First-principles data

We ran DFT (r2SCAN) on half-Heusler LuPtBi and found that its net magnetization is 0.00 μB per atom.
When Be2 Os1 Ta1 (#225) is calculated with DFT-PBE, the net magnetization is 0.00 μB per atom.
We ran DFT (r2SCAN) on LiRh (Pm-3m) and found that its net magnetization is 0.18 μB per atom.
When chalcopyrite CuAlSe$_2$ (#122) is calculated with HSEsol, the net magnetization is 0.00 μB per atom.
We ran DFT (r2SCAN) on B6 Nb2 Pd1 (#191) and found that its net magnetization is 0.00 μB per atom.
When C1 Ca5 La2 (#194) is calculated with DFT-PBE, the net magnetization is 0.00 μB per atom.
We ran r²SCAN+rVV10 on B2 C1 Li8 N6 (#12) and found that its net magnetization is 0.00 μB per atom.
When CH$_2$I$_2$ (#42) is calculated with r²SCAN+D4, the net magnetization is 0.00 μB per atom.
When Br2 Cr1 F2 K1 (#13) is calculated with r²SCAN+U (remark: the magnetic order is undecided), the net magnetization is 0.50 μB per atom.
When Ge1 Li1 Lu1 O4 (#13) is calculated with DFT (r2SCAN), the net magnetization is 0.00 μB per atom.
When Lu1 Nb1 O4 (#13) is calculated with DFT (r2SCAN), the net magnetization is 0.00 μB per atom.
We ran DFT (r2SCAN) on Sb1 Sc1 Sm1 (#139) (remark: 4f moments left out; the magnetic order is undecided) and found that its net magnetization is 0.49 μB per atom.
When Co2 Gd1 Si2 (#139) is calculated with DFT-PBE, the net magnetization is 0.00 μB per atom.
When Bi1 O6 Pb2 Sb1 (#146) is calculated with r²SCAN+rVV10, the net magnetization is 0.00 μB per atom.
When C1 Gd2 O1 (#166) is calculated with DFT-PBE, the net magnetization is 3.50 μB per atom.
We ran HSEsol on CuAlSiSe4 (P222) and found that its net magnetization is 0.00 μB per atom.